Calculated properties

germanium (100) surface, initially bare with p(2×2) buckled dimers, with 6.3 × 10¹⁴ S atoms/cm² adsorbed, 1.28 nm² surface cell by r2SCAN+rVV10 (remark: a rebuilt layer, which a real surface needn't reach; from a provisional projection) => initial-state average ICOHP of the back bonds to Ge left unbroken, for surface Ge that gains 2 added S neighbours -5.05 eV, mean ICOHP of the intact Ge–Ge back bonds after modification, for surface Ge bonded to 2 added S -4.99 eV
near-interface O vacancy with incorporated NH in model 2 of the a-SiO2/a-InGaZnO4 stack, 0.5 Å into the a-InGaZnO4 from interface 1 by HISS (remark: one site in one model; the passivant doesn't stay bonded at the defect; includes a wider rearrangement of the stack; an unsure charge correction; the same calculation in HSE06 missed its lab check) => (+6/+5) charge transition level above the a-InGaZnO4 VBM 1.54 eV, (+5/0) charge transition level above the a-InGaZnO4 VBM 1.71 eV
dissociation of SiCl3* into SiCl2* and Cl* on the Si-terminated HfSi(210) surface (lattice parameters b < c < a) by harmonic transition-state theory on rev-vdW-DF2 (remark: this method missed its lab check on barriers) => 200 °C forward rate constant, log10(k/s⁻¹) 12.0, 300 °C forward rate constant, log10(k/s⁻¹) 12.1, 400 °C forward rate constant, log10(k/s⁻¹) 12.2, log10 k_b (s⁻¹ per site, unit coverages) at 300 °C 8.6
a single Fe adatom on Cu(110) by transition-state theory on RPBE with r2SCAN+rVV10's prefactor (remark: the same calculation in r2SCAN+rVV10 missed its lab check on barriers; the adatom is metastable, as it's lower once it enters or rearranges the surface; the prefactor is assumed, and may be tenfold off) => rate per path of the adatom exchange mechanism with a surface-layer atom at 25 °C 1e+07 s⁻¹, rate per path of the adatom exchange mechanism with a surface-layer atom at 100 °C 1.3e+08 s⁻¹, rate per path of the adatom exchange mechanism with a surface-layer atom at 250 °C 2.3e+09 s⁻¹, rate per path of the adatom exchange mechanism with a surface-layer atom at 400 °C 1.1e+10 s⁻¹